r²SCAN predicts that a (010)-oriented orthorhombic Si3CSn2 surface [Imm2] (11.8 Å film) (remark: doubtful) has a mean density of states in a window of roughly ±0.2 eV centred on EF of 0.197 states/eV per atom.
r²SCAN gives a (001)-oriented orthorhombic Hf2TiC3 surface [Immm] (4.8 Å film) a mean density of states in a window of roughly ±0.2 eV centred on EF of 0.397 states/eV per atom.
GGA-PBEsol predicts that the (11-20) surface of RuIr [R-3m] (8.1 Å film) has a mean density of states in a window of roughly ±0.2 eV centred on EF of 1.376 states/eV per atom.
GGA-PBE predicts that a (010)-oriented orthorhombic ordered Hf0.5Ti0.5Si2 surface [Amm2] (3.6 Å film) has a mean density of states in a window of roughly ±0.2 eV centred on EF of 0.909 states/eV per atom.
r²SCAN+SOC predicts that the (100) surface of W2MoSi6 [C2/m] (15.6 Å film) has a mean density of states in a window of roughly ±0.2 eV centred on EF of 0.250 states/eV per atom.
GGA-PBE gives a (0001)-oriented hexagonal Pt2Si3 surface [P63/mmc] (12.0 Å film) a mean density of states in a window of roughly ±0.2 eV centred on EF of 0.298 states/eV per atom.
GGA-PBEsol gives a (100)-oriented tetragonal BaNi2AsP surface [I4mm] (7.9 Å film) a mean density of states in a window of roughly ±0.2 eV centred on EF of 0.837 states/eV per atom.
BLYP predicts that a (110)-oriented tetragonal V2MnFe surface [P4/mmm] (6.0 Å film) (remark: doubtful) has a mean density of states in a window of roughly ±0.2 eV centred on EF of 0.986 states/eV per atom, a spin polarisation of the electronic states near the Fermi level of -29.49 % and a maximum spin magnetic moment on a single atom of 1.231 μB.
GGA-PBE gives a (100)-oriented monoclinic RuNiSi4 surface [C2/m] (12.5 Å film) a mean density of states in a window of roughly ±0.2 eV centred on EF of 0.359 states/eV per atom.
GGA-PBEsol predicts that a (110)-oriented cubic Rh2CdSn surface [Fm-3m] (4.5 Å film) (remark: doubtful) has a mean density of states in a window of roughly ±0.2 eV centred on EF of 0.613 states/eV per atom.
LDA predicts that a (100)-oriented tetragonal Ti4O5 surface [I4/m] (13.3 Å film) has a mean density of states in a window of roughly ±0.2 eV centred on EF of 0.454 states/eV per atom.
r²SCAN predicts that trigonal NbSi2C3 [P3m1] has a mean density of states in a window of roughly ±0.2 eV centred on EF of 0.452 states/eV per atom.
LDA gives VSnS2Se2 [C2/m] a mean density of states in a window of roughly ±0.2 eV centred on EF of 0.592 states/eV per atom, a spin polarisation of the electronic states near the Fermi level of 18.92 % and a maximum spin magnetic moment on a single atom of 0.396 μB.
GGA-PBEsol gives a (010)-oriented orthorhombic RuRhCoAl3 surface [Amm2] (6.2 Å film) a mean density of states in a window of roughly ±0.2 eV centred on EF of 0.797 states/eV per atom.
PBE+SOC predicts that a free-standing 2D crystal of monoclinic MoReS4 [Pm] (1 layer) has a mean density of states in a window of roughly ±0.2 eV centred on EF of 0.500 states/eV per atom.
GGA-PBE predicts that monoclinic ordered PdGe0.5Si0.5 [P21/m] has a mean density of states in a window of roughly ±0.2 eV centred on EF of 0.287 states/eV per atom.
GGA-PBE predicts that the (110) surface of Na2SeO [P4/mmm] (4.1 Å film) has a mean density of states in a window of roughly ±0.2 eV centred on EF of 1.050 states/eV per atom.
LDA gives a (100)-oriented tetragonal YMnAl surface [P4/nmm] (8.4 Å film) a mean density of states in a window of roughly ±0.2 eV centred on EF of 0.922 states/eV per atom, a spin polarisation of the electronic states near the Fermi level of -21.05 % and a maximum spin magnetic moment on a single atom of 2.382 μB.
r²SCAN predicts that a (001) film of CoAl (about 12 Å thick (on the ordered crystal's own axes), with Ag for the outermost Al) has a mean density of states in a window of roughly ±0.2 eV centred on EF of 0.702 states/eV per atom, a spin polarisation of the electronic states near the Fermi level of -45.23 % and a maximum spin magnetic moment on a single atom of 1.722 μB.
PW91 gives a (100)-oriented slab of PdAg3 (about 10 Å thick, with Cd for the outermost Pd) a mean density of states in a window of roughly ±0.2 eV centred on EF of 0.347 states/eV per atom.
GGA-PBE gives a (001)-oriented monoclinic CoAl6 surface [C2/m] (19.0 Å film) a mean density of states in a window of roughly ±0.2 eV centred on EF of 0.482 states/eV per atom.
LDA gives Ni3Sn4 [C2/m] a mean density of states in a window of roughly ±0.2 eV centred on EF of 0.450 states/eV per atom.
LDA gives a (110)-oriented half-Heusler MgPtSb surface (11.2 Å film) a mean density of states in a window of roughly ±0.2 eV centred on EF of 0.400 states/eV per atom.
PBE+D3 gives tetragonal CuSnO2 [P4mm] a mean density of states in a window of roughly ±0.2 eV centred on EF of 0.412 states/eV per atom and a Fermi velocity averaged over the Fermi surface of 3.349 10⁵ m/s.
LDA predicts that a sheet of 1T-CrTe2 [P-3m1] (1 layer) has a mean density of states in a window of roughly ±0.2 eV centred on EF of 0.636 states/eV per atom, a spin polarisation of the electronic states near the Fermi level of 67.47 % and a maximum spin magnetic moment on a single atom of 3.190 μB.
optB88-vdW gives rhombohedral Mo3Se4 [R-3m] a mean density of states in a window of roughly ±0.2 eV centred on EF of 0.627 states/eV per atom.
LDA predicts that a (110)-oriented slab of Mo (about 9 Å thick, with Ag for the outermost Mo) has a mean density of states in a window of roughly ±0.2 eV centred on EF of 0.601 states/eV per atom.
GGA-PBE gives a (0001)-oriented slab of Co (about 14 Å thick, with Pd for the outermost Co) a mean density of states in a window of roughly ±0.2 eV centred on EF of 1.051 states/eV per atom, a spin polarisation of the electronic states near the Fermi level of -66.55 % and a maximum spin magnetic moment on a single atom of 1.811 μB.
GGA-PBE predicts that a (001)-oriented B31 RhGe surface (9.7 Å film) has a mean density of states in a window of roughly ±0.2 eV centred on EF of 0.545 states/eV per atom.
r²SCAN predicts that a (100)-oriented tetragonal ZrGa3 surface [I4/mmm] (7.8 Å film) has a mean density of states in a window of roughly ±0.2 eV centred on EF of 0.602 states/eV per atom.
GGA-PBEsol predicts that a (10-10)-oriented anti-NiAs-type NbN surface (7.7 Å film) has a mean density of states in a window of roughly ±0.2 eV centred on EF of 0.477 states/eV per atom.
r²SCAN gives a (110)-oriented slab of MnFePdSi (about 8 Å thick, with Cu for the outermost Fe) a mean density of states in a window of roughly ±0.2 eV centred on EF of 0.404 states/eV per atom, a spin polarisation of the electronic states near the Fermi level of 3.86 % and a maximum spin magnetic moment on a single atom of 4.055 μB.